{"formula": "Ba2ZrPdO6", "sg": "Fm-3m", "case": "neutral O vacancy (VO), 40-atom cell, from the pure elements", "xc": "DFT-PBEsol", "formation energy [eV]": 2.51}
{"formula": "AgCu2", "sg": "I4/mmm", "case": "neutral Cu vacancy (VCu), 27-atom cell, Cu-rich", "xc": "BLYP", "remark": "doubtful: it includes the strain energy of another functional's geometry", "formation energy [eV]": 0.21}